Computed values

crystal	system	functional	remark	solute binding energy relative to a substitutional site in bulk CuAl2, negative if bound [eV]
CuAl2 (θ phase) (211) twin boundary with Ru on Cu sites	substituting for Cu 3.1 Å from the boundary plane, one solute atom per 0.74 nm²	DFT-r2SCAN	not checked against measurements	-0.36
Al-terminated θ-CuAl2(001)/Ta-terminated TaN(0001) (WC type) coincidence interface with Co on the Cu site	substituting on the most open Cu site, one solute atom per 1.08 nm², matched at 3:15 surface cells, rotated by 15°, TaN strained by 0.1% and -3.7%	DFT-r2SCAN	not checked against measurements; an idealized interface, with no sites tried inside the TaN	0.22